Simulation summary

DFT-r2SCAN run on Li5Nb5W3O24 (space group P1, No. 1) finished: formation energy from the elements = -2.63 eV atom⁻¹
DFT-r2SCAN run on Hg6Si2O7 (space group C2/m, No. 12) finished: electron density-of-states effective mass = 1.33 m_0, electron effective mass in the lightest direction = 0.67 m_0, maximum directional electron effective mass = 1.70 m_0, CB to CB+1 separation ΔE at the CBM k-point = 1.00 eV, hole density-of-states effective mass = 2.66 m_0, mh* along the lightest direction = 0.40 m_0
DFT-HSE06 run on CuZnGeSi2As5 (space group Cm) finished: mass density = 4.88 g/cm³, energy above the lowest-energy combination of other phases = 44 meV/atom
AMSET without the carriers' screening of phonons (r2SCAN's bands fitted to HSE06's, with spin-orbit coupling) run on CaAlSiH (space group P3m1, No. 156), temperature: 300, bands: hse06, carriers: holes, doping: 19 finished: Seebeck coefficient calculated with AMSET at 300 K and a hole concentration of 10¹⁹ cm⁻³ = 175 μV/K, AMSET-calculated p-type power factor maximized over carrier concentration at 300 K = 4.7 μW/(cm K²), p-type zT_max at 300 K for an assumed κ_lat = 0.12
r2SCAN+rVV10 run on La2C2I (space group C2/c, No. 15) finished: formation energy from the elements = -0.92 eV atom⁻¹
DFT-r2SCAN run on Li2WO4-IV (space group C2/c) finished: mass density = 6.04 g/cm³, energy above the lowest-energy combination of other phases = 7 meV/atom, crystal binding energy relative to isolated atoms = 5.63 eV atom⁻¹
r2SCAN+rVV10 run on Zn5Sb2Br4 (space group I-4) finished: net spin moment = 0.00 Bohr magnetons per atom
DFT-HSE06 run on LiGa2SbO6 (space group R3, No. 146) finished: theoretical electronic band gap = 4.27 eV
r2SCAN+rVV10 run on RbTlCl2 (space group Fm-3m) finished: wavenumber of the lowest optical phonon at the Γ point = 55 cm-1, max. Gamma-point phonon frequency (incl. LO/TO splitting) = 178 cm-1, mean polar phonon frequency = 65 cm-1
DFT-r2SCAN run on CaZnGe2O6 (space group R3, No. 146) finished: mass density = 4.87 g/cm³, crystal binding energy relative to isolated atoms = 4.95 eV atom⁻¹
r2SCAN+rVV10 run on IrAsSe (space group Pmn21) finished: formation energy from the elements = -0.59 eV atom⁻¹
DFT-r2SCAN run on ScMgP8 (space group P-1, No. 2) finished: cell volume per atom = 19.6 Å³/atom
r2SCAN+rVV10 run on NaGaI3Br (space group P2_1/c, No. 14) finished: mass density = 4.16 g/cm³, energy above the lowest-energy combination of other phases = -1 meV/atom, crystal binding energy relative to isolated atoms = 2.64 eV atom⁻¹
DFT-r2SCAN run on AgCuS (space group Cmme, No. 67) finished: electron density-of-states effective mass = 0.235 m_0, electron effective mass in the lightest direction = 0.104 m_0, maximum directional electron effective mass = 1.054 m_0, CB to CB+1 separation ΔE at the CBM k-point = 1.50 eV, hole density-of-states effective mass = 0.866 m_0, mh* along the lightest direction = 0.454 m_0
DFT-r2SCAN run on LiNi2Sn (space group Fm-3m, No. 225) finished: room-temperature resistivity = 9.9 uOhm cm
DFT-r2SCAN run on ThRh2Ge2 (space group I4/mmm, No. 139) finished: r2SCAN logarithmically averaged phonon energy ħω_log = 15.3 meV, defect-free London length λL with the r2SCAN functional = 63 nm, ξ0 (clean limit, r2SCAN) = 324 nm, r2SCAN superconducting gap anisotropy on the Fermi surface = 54 %, twice the first moment of the Eliashberg function α²F(ω) in r2SCAN = 173 meV²
DFT-r2SCAN run on LiSrP (space group P63/mmc) finished: formation energy from the elements = -1.16 eV atom⁻¹
r2SCAN+rVV10 run on SrCrTe2 (space group Cmcm, No. 63) finished: mass density = 5.16 g/cm³, energy above the lowest-energy combination of other phases = 186 meV/atom, crystal binding energy relative to isolated atoms = 3.71 eV atom⁻¹
DFT-HSE06 run on CaCl2 (space group I4/m) finished: net spin moment = 0.00 Bohr magnetons per atom
DFT-r2SCAN run on MgRuGe (space group P4/nmm) finished: average interband ε2 from 800 to 2500 nm = 15.9, mean absorption cross section per unit volume of a small sphere in water at wavelengths from 700 to 1350 nm = 3.5 μm² per μm³, mean absorption cross section per unit volume of a small sphere in water at wavelengths from 400 to 700 nm = 16.8 μm² per μm³
isotropic Eliashberg theory in PBEsol run on Hf2Ni (space group I4/mcm, No. 140) finished: isotropic Eliashberg Tc = 1.6 K; vs measured: superconducting temperature 0.87 K (C16)
linear response in PBEsol run on SrPd2Al2 (space group I4/mmm, No. 139) finished: electron-phonon interaction constant λ = 0.49
r2SCAN+rVV10 run on BaHfAs2 (space group P6_3/mmc, No. 194) finished: median-to-maximum ratio of the plasma frequencies along the three principal axes = 0.82
r2SCAN+rVV10 run on Na2ZrO3 (space group C2/c, No. 15) finished: electron band mass = 1.41 m_0
DFT-r2SCAN run on double perovskite Sr2InTaO6 finished: formation energy from the elements = -2.98 eV atom⁻¹
DFT-r2SCAN run on Ca3In2N4 (space group Pnnm, No. 58) finished: electronic part of the relative permittivity (εel) = 6.67, wavenumber of the lowest optical phonon at the Γ point = 53 cm-1, max. Gamma-point phonon frequency (incl. LO/TO splitting) = 584 cm-1, mean polar phonon frequency = 72 cm-1
DFT-PBEsol run on SrPd3Ga2 (space group P6/mmm) finished: formation energy from the elements = -0.80 eV atom⁻¹
optB86b-vdW run on LaRu2GeP (space group I4mm, No. 107) finished: cell volume per atom = 17.7 Å³/atom
DFT-PBEsol run on Ti5ON4 (space group I4/m, No. 87) finished: mass density = 5.53 g/cm³, DOS(EF) = 0.36 per eV per atom
DFT-HSE06 run on InBrF2 (space group C2/m, No. 12) finished: theoretical direct band gap = 4.22 eV
DFT-r2SCAN run on NbFe2Ir5 (space group I4/mmm) finished: cell volume per atom = 14.1 Å³/atom
r2SCAN+D4 run on GaPH2Cl2 (space group Imm2, No. 44) finished: formation energy from the elements = -0.73 eV atom⁻¹